DFT results

Q: What does DD-RSH-CAM give for the P interstitial (P_i) in zinc-blende cadmium monosulfide (F-43m, no. 216) (remark: the guest may have taken a host atom's site)?
A: The nearest-neighbour P–S distance, charge state -1 is 2.09 Å.